At the PET-OMAD-S (machine-learned potential) level, tetragonal RuIr (space group P4/mmm) shows an E_f of 0.00 eV per atom. At the DFT (PBEsol) level, zinc-blende MgSe (space group F-43m) shows an E_f of -1.21 eV per atom. Measurements on MgSe (phase not stated) find a formation enthalpy of -65.2 kcal/mol, or -1.41 eV/atom (298 K). At the DFT (PBEsol) level, BePbSnSe3 (space group P3m1) shows an E_f of -0.35 eV per atom. According to r2SCAN meta-GGA, AuAg2Sb (space group P-3m1) has an E_f of 0.13 eV per atom. At the PET-MAD-S 1.6 (machine-learned potential) level, trigonal AuCu2In (space group P-3m1) shows an E_f of 0.12 eV per atom. At the DFT (PBEsol) level, tetragonal Nb2Si2C3 (space group I4/mmm) shows an E_f of 0.35 eV per atom. At the PET-OMAD-S (machine-learned potential) level, Mg4Ag4BiSb3 (space group P-43m) shows an E_f of -0.22 eV per atom. According to DFT-LDA, hexagonal TaAl5 (space group P6322) has an E_f of -0.17 eV per atom.